First-principles data

Q: What does HSE06 + Boltzmann transport with a constant relaxation time give for LuNi (No. 62) (r2SCAN-relaxed structure, b < c < a) (remark: the same calculation in r2SCAN missed its lab check on Hall coefficients for a constant mean free path; a component's sign depends on the scattering that is assumed; so anisotropic that a polycrystal's value can lie far from the mean)?
A: The ordinary weak-field Hall coefficient at 295 K (negative if electron-like) (field along a) is 1.05 ×10⁻¹⁰ m³/C, the ordinary weak-field Hall coefficient at 295 K (negative if electron-like) (field along b) is -0.521 ×10⁻¹⁰ m³/C, the ordinary weak-field Hall coefficient at 295 K (negative if electron-like) (field along c) is 1.75 ×10⁻¹⁰ m³/C and the ordinary weak-field Hall coefficient at 295 K (negative if electron-like) (averaged over directions) is 0.758 ×10⁻¹⁰ m³/C.

Q: What does HSE06 + Boltzmann transport with a constant relaxation time give for α-LuAlB$_{4}$ (r2SCAN cell and atomic positions, with b > a > c) (remark: the same calculation in r2SCAN missed its lab check on Hall coefficients for a constant mean free path; the mean Hall coefficient's sign depends on the scattering that is assumed; so anisotropic that a polycrystal's value can lie far from the mean)?
A: The ordinary weak-field Hall coefficient at 295 K (negative if electron-like) (field along a) is 4.53 ×10⁻¹⁰ m³/C, the ordinary weak-field Hall coefficient at 295 K (negative if electron-like) (field along b) is -1.58 ×10⁻¹⁰ m³/C, the ordinary weak-field Hall coefficient at 295 K (negative if electron-like) (field along c) is -8.55 ×10⁻¹⁰ m³/C and the ordinary weak-field Hall coefficient at 295 K (negative if electron-like) (averaged over directions) is -1.87 ×10⁻¹⁰ m³/C.

Task: estimate the PBEsol + Boltzmann transport with a constant relaxation time result for CsCl-type MgAg (r²SCAN geometry) (remark: the same calculation in r2SCAN missed its lab check on Hall coefficients for a constant mean free path).
Answer: ordinary weak-field Hall coefficient at 295 K (negative if electron-like) -0.068 ×10⁻¹⁰ m³/C

Q: What does PBEsol + Boltzmann transport with a constant relaxation time give for TiPt8 (I4/mmm) (r2SCAN structure) (remark: the same calculation in r2SCAN missed its lab check on Hall coefficients for a constant mean free path; the mean Hall coefficient's sign depends on the scattering that is assumed)?
A: The ordinary weak-field Hall coefficient at 295 K (negative if electron-like) (field along a) is -0.981 ×10⁻¹⁰ m³/C, the ordinary weak-field Hall coefficient at 295 K (negative if electron-like) (field along c) is -0.992 ×10⁻¹⁰ m³/C and the ordinary weak-field Hall coefficient at 295 K (negative if electron-like) (averaged over directions) is -0.985 ×10⁻¹⁰ m³/C.

Task: estimate the HSE06 + Boltzmann transport with a constant relaxation time result for Os$_{4}$Al$_{13}$ (No. 12) (r2SCAN-relaxed structure, b < c < a) (remark: the same calculation in r2SCAN missed its lab check on Hall coefficients for a constant mean free path; so anisotropic that a polycrystal's value can lie far from the mean).
Answer: ordinary weak-field Hall coefficient at 295 K (negative if electron-like) (averaged over directions) 9.22 ×10⁻¹⁰ m³/C

Task: estimate the r2SCAN + SOC + Boltzmann transport with a constant mean free path result for LiIrGa$_{2}$ (No. 225) (r²SCAN geometry) (remark: the same calculation in r2SCAN missed its lab check).
Answer: ordinary weak-field Hall coefficient at 295 K (negative if electron-like) 0.436 ×10⁻¹⁰ m³/C

Task: estimate the r2SCAN + Boltzmann transport with a constant relaxation time result for WRh$_{3}$ (No. 194) (r²SCAN geometry) (remark: this method missed its lab check on Hall coefficients for a constant mean free path).
Answer: ordinary weak-field Hall coefficient at 295 K (negative if electron-like) (field along a) 3.58 ×10⁻¹⁰ m³/C, ordinary weak-field Hall coefficient at 295 K (negative if electron-like) (field along c) 8.93 ×10⁻¹⁰ m³/C and ordinary weak-field Hall coefficient at 295 K (negative if electron-like) (averaged over directions) 5.37 ×10⁻¹⁰ m³/C

Q: What does r2SCAN + SOC + Boltzmann transport with a constant relaxation time give for LuPtIn (P-62m) (r2SCAN structure) (remark: the same calculation in r2SCAN missed its lab check on Hall coefficients for a constant mean free path; so anisotropic that a polycrystal's value can lie far from the mean)?
A: The ordinary weak-field Hall coefficient at 295 K (negative if electron-like) (field along a) is 3.14 ×10⁻¹⁰ m³/C, the ordinary weak-field Hall coefficient at 295 K (negative if electron-like) (field along c) is 18.7 ×10⁻¹⁰ m³/C and the ordinary weak-field Hall coefficient at 295 K (negative if electron-like) (averaged over directions) is 8.31 ×10⁻¹⁰ m³/C.